CrBr2F2 (space group Cmmm) by r²SCAN+U+rVV10 -> average Cr Bader charge 1.86 e, average Br Bader charge -0.22 e, average F Bader charge -0.71 e
Cs2ZrSb2 (space group Ibam) by r²SCAN+rVV10 -> formation enthalpy -0.7 eV/atom
V12CrGa3 (space group Pmmm) by r2SCAN -> orbital-resolved DOS at E_F for V 3d (eV⁻¹ per V atom) 0.92, orbital-resolved DOS at E_F for Cr 3d (eV⁻¹ per Cr atom) 0.27, orbital-resolved DOS at E_F for Ga 4s (eV⁻¹ per Ga atom) 0.017, orbital-resolved DOS at E_F for Ga 4p (eV⁻¹ per Ga atom) 0.16
Cr2ZrSe4 (space group C2/m) by r2SCAN -> mean Cr Bader volume 11.4 Å3, mean Zr Bader volume 14.5 Å3, mean Se Bader volume 28.4 Å3
Sc3RuGaAl2Ge2 (space group Amm2) by r2SCAN -> elastic constant C11 208 GPa, elastic constant C12 74.0 GPa, elastic constant C13 79.1 GPa, elastic constant C22 197 GPa, elastic constant C23 49.9 GPa, elastic constant C33 192 GPa
Ti4AgGaC2 (space group P63/mmc) by r2SCAN -> orbital-resolved DOS at E_F for Ti 3d (eV⁻¹ per Ti atom) 0.80, orbital-resolved DOS at E_F for Ag 4d (eV⁻¹ per Ag atom) 0.088, orbital-resolved DOS at E_F for Ga 4s (eV⁻¹ per Ga atom) 0.026, orbital-resolved DOS at E_F for Ga 4p (eV⁻¹ per Ga atom) 0.14, orbital-resolved DOS at E_F for C 2p (eV⁻¹ per C atom) 0.047
C17H13NO4 (space group P21) by r²SCAN+rVV10 -> formation enthalpy -0.2 eV/atom
AgPd2Rh3Se8 (space group R3m) by r2SCAN -> Se 4p orbital occupancy per atom 4.3, occupied Se 4p band centre relative to E_F -3.69 eV
MgMn2(PO4)2 (space group P-1) by r²SCAN+U -> average spin moment per Mn atom including induced moments 5 μ_B
Zr2VSe4 (space group C2/m) by r2SCAN -> elastic constant C46 13.3 GPa
ZrIr (space group Cmcm) by r2SCAN -> formation enthalpy -0.9 eV/atom
V (space group Pmma) by r2SCAN -> (ρλ)_max (worst transport axis) 7.09 ×10⁻¹⁶ Ω m²
FeCo2Al4 (space group I4/mmm) by r2SCAN -> Fe 3d orbital occupancy per atom 7.1, occupied Fe 3d band centre relative to E_F -1.85 eV, Co 3d orbital occupancy per atom 8.1, occupied Co 3d band centre relative to E_F -1.84 eV, Al 3p orbital occupancy per atom 2.2, occupied Al 3p band centre relative to E_F -3.87 eV
NbFeNi2 (space group I4/mmm) by r2SCAN -> (ρλ)_max (worst transport axis) 13.5 ×10⁻¹⁶ Ω m², degree of spin polarization of the current -6 %
Gd2In (space group P63/mmc) by r2SCAN -> log-log slope of magnetic moment versus volume 0.03, bulk modulus 53.6 GPa
La6CoIr2Pd (space group R3) by r2SCAN -> λ at the reflectance dip 430 nm, dip reflectivity R_dip 45 %